{"compound": "CsAuCl4", "space_group": "C2/c", "system": "electrons", "method": "HSE06 + spin-orbit coupling", "highest power factor over relaxation time (600 K) [×10¹⁰ W/(m K² s)]": 18, "highest power factor over relaxation time (900 K) [×10¹⁰ W/(m K² s)]": 18}
{"compound": "SrCa2O3", "space_group": "P-3m1, #164", "system": "p-type carriers", "method": "r2SCAN + spin-orbit coupling", "highest power factor over relaxation time (300 K) [×10¹⁰ W/(m K² s)]": 22}
{"compound": "Sb2Se2S", "space_group": "R-3m, #166", "system": "mobile electrons", "method": "r2SCAN + spin-orbit coupling", "remark": "The undoped crystal's own electrons and holes change the coefficient by 10 μV/K or more up to 10¹⁸ per cm³ at 300 K, up to 10¹⁹ at 600 K and up to 10¹⁹ at 900 K, and the second set's often at heavier doping and lower temperature too. Those values, of which some even have their sign reversed, hang on the gap, and on giving electrons and holes the same relaxation time. r2SCAN usually makes a gap too narrow. HSE06 gives these bands a gap of 0.18 eV", "highest power factor over relaxation time (600 K) [×10¹⁰ W/(m K² s)]": 9.0, "highest power factor over relaxation time (900 K) [×10¹⁰ W/(m K² s)]": 26}
{"compound": "ε-Bi2O3", "space_group": "Pccn, #56", "system": "mobile electrons", "method": "r2SCAN + spin-orbit coupling", "highest power factor over relaxation time (with a coefficient of at least 100 microvolt per K, 600 K) [×10¹⁰ W/(m K² s)]": 15}
{"compound": "BaCuBi", "space_group": "P63/mmc", "system": "holes", "method": "r2SCAN + spin-orbit coupling", "remark": "The undoped crystal's own electrons and holes change the coefficient by 10 μV/K or more up to 10²⁰ per cm³ at 300 K, up to 10²⁰ at 600 K and up to 10²⁰ at 900 K, and the second set's often at heavier doping and lower temperature too. Those values, of which some even have their sign reversed, hang on the overlap, and on giving electrons and holes the same relaxation time. r2SCAN can close a real gap", "highest power factor over relaxation time (900 K) [×10¹⁰ W/(m K² s)]": 11}
{"compound": "Sn5TeSe4", "space_group": "C2/m", "system": "electrons", "method": "HSE06 + spin-orbit coupling", "highest power factor over relaxation time (with a coefficient of at least 100 microvolt per K, 600 K) [×10¹⁰ W/(m K² s)]": 41}
{"compound": "CaBeB2O5", "space_group": "P21/c, #14", "system": "p-type carriers", "method": "HSE06 + spin-orbit coupling", "remark": "The holes are so heavy that they may hop rather than move in bands, which the calculation assumes", "highest power factor over relaxation time (900 K) [×10¹⁰ W/(m K² s)]": 15}
{"compound": "La4Ti3O12", "space_group": "R-3", "system": "holes", "method": "r2SCAN + spin-orbit coupling", "highest power factor over relaxation time (900 K) [×10¹⁰ W/(m K² s)]": 28}
{"compound": "InGeTaO6", "space_group": "P-31c", "system": "holes", "method": "r2SCAN + spin-orbit coupling", "highest power factor over relaxation time (900 K) [×10¹⁰ W/(m K² s)]": 36}
{"compound": "Ba3Y4O9", "space_group": "R32", "system": "holes", "method": "r2SCAN + spin-orbit coupling", "highest power factor over relaxation time (300 K) [×10¹⁰ W/(m K² s)]": 11, "highest power factor over relaxation time (600 K) [×10¹⁰ W/(m K² s)]": 13, "highest power factor over relaxation time (900 K) [×10¹⁰ W/(m K² s)]": 14}
{"compound": "CuC2N3", "space_group": "Cmcm, #63", "system": "mobile electrons", "method": "HSE06 + spin-orbit coupling", "highest power factor over relaxation time (with a coefficient of at least 100 microvolt per K, 600 K) [×10¹⁰ W/(m K² s)]": 20, "highest power factor over relaxation time (with a coefficient of at least 100 microvolt per K, 900 K) [×10¹⁰ W/(m K² s)]": 42}
{"compound": "WMoSeS3", "space_group": "P3m1, #156", "system": "mobile electrons", "method": "HSE06 + spin-orbit coupling", "highest power factor over relaxation time (300 K) [×10¹⁰ W/(m K² s)]": 10, "highest power factor over relaxation time (600 K) [×10¹⁰ W/(m K² s)]": 24, "highest power factor over relaxation time (900 K) [×10¹⁰ W/(m K² s)]": 37}
{"compound": "Lu2Hf2O7", "space_group": "C2/m", "system": "holes", "method": "HSE06 + spin-orbit coupling", "highest power factor over relaxation time (300 K) [×10¹⁰ W/(m K² s)]": 14, "highest power factor over relaxation time (600 K) [×10¹⁰ W/(m K² s)]": 23, "highest power factor over relaxation time (900 K) [×10¹⁰ W/(m K² s)]": 27}
{"compound": "Ba2MgAsP", "space_group": "Cmc21", "system": "electrons", "method": "r2SCAN + spin-orbit coupling", "highest power factor over relaxation time (with a coefficient of at least 100 microvolt per K, 900 K) [×10¹⁰ W/(m K² s)]": 32}
{"compound": "hexagonal YInO3", "space_group": "P63cm, #185", "system": "p-type carriers", "method": "HSE06 + spin-orbit coupling", "highest power factor over relaxation time (600 K) [×10¹⁰ W/(m K² s)]": 46, "highest power factor over relaxation time (900 K) [×10¹⁰ W/(m K² s)]": 51}
{"compound": "InS", "space_group": "P63/mmc, #194", "system": "p-type carriers", "method": "r2SCAN + spin-orbit coupling", "highest power factor over relaxation time (900 K) [×10¹⁰ W/(m K² s)]": 27}